formula; space group; case; method; remark; result
ε-InSe; P-6m2; (0001) biaxial strain, ε = -1.6%; LDA; -; "strain energy E_s 3.970 meV atom⁻¹; direction-averaged in-plane stress σ_ip (positive for tension) -1.442 GPa"
FeTaO4; Cmm2; -; PET-OMat-S (machine-learned potential); not the ground state; average volume per atom 11 Å3/atom
La2Nb2O9; C2/m; -; PBEsol; -; average volume per atom 15 Å3/atom
ordered Hg0.5Zn0.5S; P3m1; ordering with P3m1 symmetry, 12% of pairs unlike; PET-OMat-S (machine-learned potential); -; ΔE_f -0.4 eV per atom